r2SCAN meta-GGA predicts that BaPbNCl [Pmm2] (at 4.5 GPa) has an atomic volume of 24.7 Å3/atom.
TM gives Ti<sub>8</sub>Co<sub>6</sub>PdPt intermetallic [P2/m] (remark: doubtful: it includes the strain energy of another functional's geometry) an enthalpy of formation of -0.43 eV per atom.